With RPBE, we obtain for O at the symmetric Σ11 (113)[1-10] tilt GB in face-centered cubic Cu (areal solute density 1.18 atoms/nm²) (remark: the same calculation in r2SCAN missed its lab check) a solute segregation energy from its most stable site in bulk Cu to the most favourable segregation site (negative for exothermic segregation) of -0.58 eV.